At the HSE06 level, monoclinic AgH3NBr (space group P21/m) shows a computed widest gap near the Fermi level of 3.822 eV and a computed gap between filled and empty levels of 3.822 eV.
According to r²SCAN, a V_{Hf} (q = 0) center (site 2 of 2) in rhombohedral Hf3ZrCo4 (space group R-3m) (pure-element reservoirs, 32-atom supercell) has a formation energy of 3.16 eV.
At the HSE12 level, the (100) surface of Na4LiI5 (space group Immm) (8.9 Å film) shows an electron affinity of 2.00 eV.
According to LDA, the (100) surface of orthorhombic CuZn3Ga (space group Cmcm) (6.4 Å slab) (remark: doubtful) has a density of states within about 0.2 eV of the Fermi level of 0.370 states/eV per atom.
According to MACE-MPA-0+D3(BJ) (machine-learned potential), monoclinic In3BAs2Sb2 (space group Cm) has a shear modulus (Hill average) of 18.66 GPa, a Young's modulus (Hill average) of 50.50 GPa, a Poisson's ratio (Hill average) of 0.353, a Vickers hardness (empirical estimate) of 2.817 GPa, a longitudinal speed of sound in a polycrystal of 3.788 km/s and a transverse speed of sound in a polycrystal of 1.804 km/s.
At the rVV10 level, a two-dimensional (2D) nanosheet of hexagonal Ni3GaTe2 (space group P63/mmc) (4-layer slab) shows a density of states within about 0.2 eV of the Fermi level of 0.692 states/eV per atom.
At the PET-OMAD-S (machine-learned potential) level, a V_{Te} (q = 0) center (site 3 of 3) in monoclinic Ge8S3Te5 (space group Cm) (pure-element reservoirs, 32-atom supercell) shows a formation energy of 1.94 eV.
According to r2SCAN+D3(BJ), rhombohedral USOCl2 (space group R3m) (remark: doubtful) has a hole mass (harmonic mean over directions) of 5.096 m_e.
According to r²SCAN, the (110) surface of tetragonal Ba4SrZn5 (space group P4/mmm) (8.4 Å slab) has a mean distance to the nearest neighbour of 3.381 Å, a distance between the film's outermost nuclei of 5.838 Å and a shortest distance between two atoms of 3.211 Å.
At the r2SCAN+D3(BJ) level, a Mg_{Be} center in tetragonal BeCdSn2As4 (space group I-42m) (1 of 5 replaced) shows a substitution energy of -0.38 eV.
According to PBEsol, orthorhombic Mn5FeC2 (space group Pmn21) has a density of states within about 0.4 eV of the Fermi level of 1.160 states/eV per atom and an energy of mixing from Mn3C and Fe3C in the Pnma structure of -0.948 meV/atom.
At the PBEsol level, a Ti_{Ru} (q = 0) center (site 1 of 2) in tetragonal Ti8Ru3Pd (space group P4/mmm) (pure-element reservoirs, 48-atom supercell) shows a formation energy of 2.09 eV.
According to LDA, a Cd_{In} center in orthorhombic Y2Sc3InN6 (space group Pmmm) (1 of 4 replaced) (remark: doubtful: it includes the strain energy of another functional's geometry) has a substitution energy of 1.20 eV.
At the N12-SX level, a Te_{S} center (next to 3 Zr) in a sheet of HfZr3S8 (1 of 24 replaced) shows an electron affinity of 4.92 eV.
According to r²SCAN, a Cu_{Rh} center in tetragonal RhZn2Ga (space group P4/mmm) (1 of 8 replaced) has a lattice constant a of 3.765 Å, a lattice constant c of 3.878 Å, a mean distance from the doped site to its 12 nearest neighbours of 2.708 Å and a change in volume per atom of 0.116 %.
At the PBEsol level, a (100) film of FePtNi (about 8 Å thick (on the ordered crystal's own axes), with Pd for the outermost Fe) shows a density of states within about 0.2 eV of the Fermi level of 1.023 states/eV per atom, a spin polarisation near the Fermi level of -40.99 % and a largest spin moment on one atom of 3.002 μB.
According to PBEsol, a V_{Sc} (q = 0) center (site 2 of 4) in rhombohedral Sc4In3AlN8 (space group R3m) (48-site supercell) (remark: doubtful: the moment doesn't fit the electron count, so bands are partly filled on this k-mesh) has a net spin moment of the cell of 0.515 μB and a largest spin moment on one atom of 0.143 μB.
At the HISS level, a Ge_{Sb} center in rhombohedral SbSeCl (space group R-3m) (1 of 8 replaced) shows a computed widest gap near the Fermi level of 0.539 eV, a computed gap between filled and empty levels of 0.361 eV, a net spin moment of the cell of 1 μB and a largest spin moment on one atom of 0.205 μB.
At the r²SCAN level, the (10-10) surface of hexagonal LaRhIn (space group P-62m) (13.1 Å slab) shows a density of states within about 0.2 eV of the Fermi level of 0.692 states/eV per atom.
According to PBEsol, the (0001) surface of hexagonal La3Co3Sb (space group P63/m) (8.5 Å slab) has a work function of 2.91 eV.
According to PBEsol, the (100) surface of orthorhombic Ni3Sn2Sb (space group Cmcm) (17.7 Å slab) has a work function of 4.60 eV.
At the PET-OMAD-S (machine-learned potential) level, the (100) surface of Ti4N5 (space group I4/m) (13.2 Å film) shows a surface energy of 1.73 J/m2.
At the LDA level, a Se_{N} center in hexagonal tricobalt nitride (1 of 6 replaced) (remark: doubtful) shows a substitution energy of 3.77 eV.
At the PBEsol level, the (100) surface of tetragonal V8Ir (space group I4/mmm) (8.9 Å slab) shows a surface energy of 3.25 J/m2.
According to r2SCAN+D3(BJ)-ATM, hexagonal Ti5Ge3N (space group P63/mcm) has a density of states within about 0.4 eV of the Fermi level of 0.535 states/eV per atom.
At the optB88-vdW level, a Sc_{Y} center in M'-type yttrium tantalate (1 of 4 replaced) (remark: doubtful: it includes the strain energy of another functional's geometry) shows a substitution energy of 0.96 eV.
At the HSE06 level, the (010) surface of wolframite-type gallium tantalate (5.6 Å slab) shows a mean distance to the nearest neighbour of 1.863 Å, a distance between the film's outermost nuclei of 4.323 Å and a shortest distance between two atoms of 1.846 Å.
At the rev-vdW-DF2 level, a V_{Se} (q = 0) center (site 3 of 10) in monoclinic Nb4WSe10 (space group Cm) (pure-element reservoirs, 45-atom supercell) (remark: doubtful: it includes the strain energy of another functional's geometry) shows a formation energy of 3.62 eV.
According to PBEsol, the (001) surface of monoclinic Co2Ag2Cu (space group C2/m) (5.5 Å slab) has a net magnetic moment of 0.69 μB/atom.
At the HSE06 level, S substituting for O (3-fold site) in β-HfMo2O8 (space group C2/c) (1 in 32) shows a computed widest gap near the Fermi level of 2.863 eV and a computed gap between filled and empty levels of 2.863 eV.
At the r²SCAN level, the (11-20) surface of Nb3VN4 (space group P3m1) (4.7 Å film) shows a mean distance to the nearest neighbour of 1.947 Å, a distance between the film's outermost nuclei of 3.372 Å and a shortest distance between two atoms of 1.845 Å.
According to PBEsol, Cd substituting for Au (11-fold site) in Au4Ag7 (space group P-6m2) (1 in 16) has a density of states within about 0.4 eV of the Fermi level of 0.288 states/eV per atom.